DFT results

r2SCAN+rVV10 with HSE06 band edges predicts that the HfSSe/MoxW1−xSe2 (x = 0.5) vdW heterojunction has an electron barrier from the lower sheet into the upper of -1.08 eV. r2SCAN+rVV10 with HSE06 band edges gives the lanthanum oxyiodide/BiITe vdW heterojunction an electron barrier from the lower sheet into the upper of 2.11 eV. r2SCAN+rVV10 with HSE06 band edges predicts that the MoxW1−xSe2 (x = 0.5)/tungsten diselenide vdW heterojunction has an electron barrier from the lower sheet into the upper of -0.143 eV. r2SCAN+rVV10 with HSE06 band edges predicts that ZnPS3 on MgPSe3 has an electron barrier from the lower sheet into the upper of 0.200 eV. r2SCAN+rVV10 with HSE06 band edges gives the cadmium iodide/HfSeS vdW heterojunction an electron barrier from the lower sheet into the upper of 1.18 eV. r2SCAN+rVV10 with HSE06 band edges predicts that the PtSeS/PtSTe vdW heterojunction has an electron barrier from the lower sheet into the upper of -0.519 eV. r2SCAN+rVV10 with HSE06 band edges predicts that WTeS on Mo0.5W0.5Te2 has an electron barrier from the lower sheet into the upper of -0.665 eV. r2SCAN+rVV10 with HSE06 band edges gives ZrNBr on Sb2Te2Se an electron barrier from the lower sheet into the upper of 0.00879 eV. r2SCAN+rVV10 with HSE06 band edges predicts that the tungsten sulfoselenide/MoTeS vdW heterojunction has an electron barrier from the lower sheet into the upper of 0.726 eV. r2SCAN+rVV10 with HSE06 band edges gives the magnesium chloride/HfSSe vdW heterojunction an electron barrier from the lower sheet into the upper of 3.05 eV. r2SCAN+rVV10 with HSE06 band edges predicts that the tungsten ditelluride/MoxW1−xSe2 (x = 0.25) vdW heterojunction has an electron barrier from the lower sheet into the upper of 0.00760 eV. r2SCAN+rVV10 with HSE06 band edges gives MgI2 on HfSSe an electron barrier from the lower sheet into the upper of 2.28 eV. r2SCAN+rVV10 with HSE06 band edges gives WSSe on MoSSe an electron barrier from the lower sheet into the upper of 0.321 eV. r2SCAN+rVV10 with HSE06 band edges predicts that PtTe2 on WSeS has an electron barrier from the lower sheet into the upper of 0.0105 eV. r2SCAN+rVV10 with HSE06 band edges predicts that LaOI on HfS3 has an electron barrier from the lower sheet into the upper of 2.14 eV. r2SCAN+rVV10 with HSE06 band edges predicts that the indium oxychloride/hafnium disulfide vdW heterojunction has an electron barrier from the lower sheet into the upper of 0.420 eV. r2SCAN+rVV10 with HSE06 band edges predicts that the hafnium nitride bromide/indium monoselenide vdW heterojunction has an electron barrier from the lower sheet into the upper of 0.00810 eV. r2SCAN+rVV10 with HSE06 band edges predicts that the tin selenide/hafnium nitride chloride vdW heterojunction has an electron barrier from the lower sheet into the upper of 0.949 eV. r2SCAN+rVV10 with HSE06 band edges gives the germanium diiodide/tungsten diselenide vdW heterojunction an electron barrier from the lower sheet into the upper of -0.0726 eV. r2SCAN+rVV10 with HSE06 band edges gives the cadmium chloride/PtSTe vdW heterojunction an electron barrier from the lower sheet into the upper of 0.186 eV. r2SCAN+rVV10 with HSE06 band edges gives the platinum ditelluride/palladium diselenide vdW heterojunction an electron barrier from the lower sheet into the upper of -0.283 eV. r2SCAN+rVV10 with HSE06 band edges predicts that the platinum disulfide/zirconium trisulfide vdW heterojunction has an electron barrier from the lower sheet into the upper of 0.364 eV. r2SCAN+rVV10 with HSE06 band edges gives the lanthanum oxychloride/tungsten ditelluride vdW heterojunction an electron barrier from the lower sheet into the upper of 1.39 eV. r2SCAN+rVV10 with HSE06 band edges predicts that the cadmium chloride/hafnium disulfide vdW heterojunction has an electron barrier from the lower sheet into the upper of 1.35 eV.